At the harmonic transition-state theory on optB88-vdW//rev-vdW-DF2 level, detachment of acac from SiH in SiHOC(CH3)(CHC(CH3)(O))* on Ru(10-15), with both fragments remaining adsorbed (acac: acetylacetonate) (remark: the same calculation in rev-vdW-DF2 missed its lab check on barriers; the saddle has no imaginary mode on a rigid slab; a lower path, on which other bonds change too, may exist; the barrier may be far too high, as the path may not begin at the reactant's lowest pose; the saddle is mainly another motion than the bond's breaking) shows a common logarithm of the rate constant of the back reaction in s⁻¹ per site, at 300 °C and unit coverages of -2.1. According to LC-ωPBE-D3(BJ)/SMD//B3LYP-D4, the aqueous NbO(OH)2-ONbO(OH)2 + HF2⁻ reaction (Nb–O cleavage, Nb2O5 cluster model) (plus 3 explicit H2O, etchant conc. 1 M, route beginning with attachment of the incoming group to the metal) (remark: this method missed its lab check; in ωB97M-V/SMD it lies below a neighboring minimum, so is no barrier from that side; includes the metal's uptake of water; the metal may hold too few waters; forms with a further bridge, which can be much lower, were left out) has a Gibbs free energy of the first transition state (Nb-F bond formation and H transfer) relative to the separated reactants at 25 °C of -3.8 kJ/mol. At the ωB97X-D3(BJ) level, the prereaction complex for gas-phase formation of Ga(C2H5)2(HCOO) and C2H6 from Ga(C2H5)3 and HCOOH by protonolysis (singlet spin state) shows a r(Ga–C) of the scissile bond of 2.02 Å, a Mayer bond order for the gallium–carbon bond that undergoes cleavage in the reaction of 0.90, a r(H–O) of the scissile bond of 0.99 Å, a Mayer bond order for the hydrogen–oxygen bond that undergoes cleavage in the reaction of 0.91, a Ga-O bond distance (bond that forms during the reaction) of 2.20 Å and a Mayer bond order of the Ga–O bond formed in the reaction of 0.27. According to RPBE, a homoepitaxial Cu adatom at a close-packed step of Cu(100), Zn solute atoms sitting in every other site of the step edge (remark: the added element's arrangement is assumed) has an E(step foot) − E(terrace) of -0.303 eV. According to r2SCAN-D4//ωB97X-D3(BJ), the gas-phase dissociative electron attachment e⁻ + CoOCl2 → CoCl2⁻ + O (remark: not checked against measurements) has a thermochemical onset at 0 K of 0.36 eV. At the r2SCAN molecular dynamics level, the germanium recoil atom in cubic ordered Si0.5Ge0.5 [#216] (single 18.8 eV recoil along [0.17 -1 0.01] in a 144-atom cell at 0 K, 4-fold Si coordination, launched 48° from the vector to a bonded neighbour, initial line of flight passing 1.6 Å from the Si atom 4.3 Å ahead) shows a PE at 58.5 fs, referenced to the perfect lattice of 10.44 eV, a PE at 89.19 fs, referenced to the perfect lattice of 12.84 eV, a PE at 132.49 fs, referenced to the perfect lattice of 14.77 eV, a PE at 196.61 fs, referenced to the perfect lattice of 13.28 eV, a PE at 299.43 fs, referenced to the perfect lattice of 11.73 eV and a PE at 445.98 fs, referenced to the perfect lattice of 11.93 eV. At the hybrid DFT (HSE06) level, interstitial H near the interface of Si4O5N2 on Si(001) (0.4 Å into the Si from interface 2, bonded to 1 Si at charge +1, bonded to 1 Si at charge -1) (remark: one site in one model; this method missed its lab check) shows an effective correlation energy U_eff at charge state 0 of 0.14 eV. According to HISS, a Be dopant on a Si site complexed with interstitial H (Be(Si)–H(i)) in 4H-silicon carbide [#186] (quasi-cubic (k) Si site, total magnetic moment 1 μB for q = 0 and 0 μB for q = -1, metastable configuration for q = -1) (remark: such barriers missed their lab check, and real ones can be far lower) has a ΔE_b for electron capture, q = 0 (classical, from potential energy curves along the configuration coordinate) of 1.86 eV. At the r2SCAN-D4//ωB97X-D3(BJ) level, the gas-phase dissociation SiH3Br → SiH3 + Br (remark: not checked against measurements) shows a BDE at 0 K of 3.84 eV. At the PBEsol + Kubo-Greenwood level, anti-site disordering in cubic nickel disilicide [#225] (long-range order parameter S = 0.74, with 1 fully ordered and 0 fully disordered, static lattice, directionally averaged) (remark: not checked against measurements) shows a ρ_0 of 97.4 uOhm cm. At the r2SCAN+rVV10 level, bis(ethylbenzene)molybdenum adsorbed on a full inhibitor layer of butanethiol (bound by BuSH → C4H9S* + ½ H2; 5.9 per nm²), less one molecule per cell, on clean molybdenum (110) surface (1.54 nm² of surface per supercell) shows a minimum C(molecule)–H(inhibitor) distance of 2.58 Å, a height of the precursor Mo atom above the topmost heavy atom of the undisturbed layer of 3.3 Å and a Bader net charge of the adsorbate of 0.01 e. At the RPBE//rev-vdW-DF2 level, AlH2I(a) → AlHI(a) + H(a) on IrAl(110)-Al/Ir (remark: a bond is so stretched that an adsorbate may be little more than its pieces) shows a reaction barrier measured from the adsorbed reactant of 0.10 eV. According to r2SCAN on r2SCAN+rVV10 geometries, one CH4 molecule in amorphous Si4O5N2 (at one cell's lowest site, centred 3.21 Å from the nearest atom of the undisturbed glass, closest contact H to O 2.49 Å) (remark: not checked against measurements; a learned potential made the glass) has an E_sol (vs. free gas, < 0 if bound) of -0.04 eV. At the DD-PBE0 level, amorphous gallium zinc oxide (Ga:Zn = 5:1 in atomic ratio) with interstitial hydrogen (remark: a learned potential made the glass; not checked against measurements; some of its traps are shallow in r2SCAN, and may ionise in a larger cell) shows a σ[E(OH + 2 adjacent trapped e⁻) − E(hydride)] across sites for q = -1 of 0.33 eV. At the transition-state theory on r2SCAN-D4//PBE0-D3(BJ) level, the gas-phase reaction Zn(OiPr)2 + HF → ZnF(OiPr) + iPrOH (remark: not checked against measurements; the saddle lies below the separated products; the reactants first form a complex; the barrier from the reactants' complex may be much higher; at the collision or kT/h limit) shows a log10 of the pseudo-first-order rate constant in s⁻¹ at 100 Pa of co-reactant and 300 °C of 6.9 and a log10 of the pseudo-first-order rate constant in s⁻¹ at 100 Pa of co-reactant and 400 °C of 6.9. According to r2SCAN+rVV10//rev-vdW-DF2, an adlayer of NH2 on Si-terminated C54-TiSi2(111) (1.36 nm² cell) (remark: not checked against measurements; the surface itself rearranges) has an E_form per adsorbate (mean, 2.9 nm⁻², reference states NH3(g), H2(g)) of -0.81 eV, an E_form per adsorbate (mean, 5.9 nm⁻², reference states NH3(g), H2(g)) of -0.77 eV and an E_form per adsorbate (mean, 10.3 nm⁻², reference states NH3(g), H2(g)) of -0.56 eV.